Computed values

Task: estimate the r²SCAN result for the CrB-type YGe (110) surface [Cmcm] (15.8-Å-thick slab).
Answer: surface energy 1.63 J/m2

Task: estimate the GGA-PBEsol result for the tetragonal ThPt₂ (100) surface [I4/mmm] (8.3-Å-thick slab).
Answer: surface energy 1.80 J/m2

Task: estimate the HSEsol result for the tetragonal Sc₄Ni₅Zn (110) surface [P4/mmm] (6.6-Å-thick slab) (remark: doubtful: it includes the strain energy of another functional's geometry).
Answer: surface energy 1.50 J/m2

Task: estimate the r²SCAN+SOC result for the (110) surface of Heusler ZrNi2Ga [Fm-3m] (10.7 Å film).
Answer: surface energy 1.67 J/m2

Task: estimate the rev-vdW-DF2 result for the (110) surface of TiTaMo2 [Cmcm] (10.3 Å film) (remark: doubtful: it includes the strain energy of another functional's geometry).
Answer: surface energy 3.05 J/m2

Q: What does MS-B86bl give for the CaBe2Ge2-type SrPd₂Sb₂ (100) surface (9.3-Å-thick slab) (remark: doubtful: it includes the strain energy of another functional's geometry)?
A: The surface energy is 0.67 J/m2.

Task: estimate the GGA-PBEsol result for the triclinic Ag₈Cu (010) surface [P1̄] (9.7-Å-thick slab).
Answer: surface energy 1.22 J/m2

Task: estimate the r²SCAN result for the tetragonal Ti₃CN₂ (001) surface [P4/nmm] (12.7-Å-thick slab).
Answer: surface energy 1.84 J/m2

Task: estimate the GGA-PBEsol result for the tetragonal Sc₅In₂Al (100) surface [I4/mmm] (6.7-Å-thick slab).
Answer: surface energy 1.23 J/m2

Q: What does r²SCAN give for the orthorhombic MgNiO₃ (001) surface [Pnma] (9.7-Å-thick slab)?
A: The surface energy is 1.66 J/m2.

Task: estimate the MACE-MPA-0 (machine-learned potential) result for the (110) surface of Ru4FeAl5 [P4/mmm] (6.3 Å film).
Answer: surface energy 2.09 J/m2

Task: estimate the AM05 result for the tetragonal MgMnPd₆ (100) surface [I4mm] (7.8-Å-thick slab) (remark: doubtful: it includes the strain energy of another functional's geometry).
Answer: surface energy 1.79 J/m2

Q: What does mBEEF give for the tetragonal RuGeSi (001) surface [P4/nmm] (16.1-Å-thick slab) (remark: doubtful: it includes the strain energy of another functional's geometry)?
A: The surface energy is 1.20 J/m2.

Q: What does GGA-PBEsol give for the orthorhombic Sc₂S₂Se (100) surface [Immm] (11.1-Å-thick slab)?
A: The surface energy is 1.03 J/m2.

Task: estimate the r²SCAN+D3(BJ) result for the (100) surface of YB [Cmcm] (3.5 Å film).
Answer: surface energy 1.78 J/m2

Q: What does EAM (force field) give for the (10-11) surface of Fe2CoNi2 [R-3m] (8.6 Å film)?
A: The surface energy is 1.93 J/m2.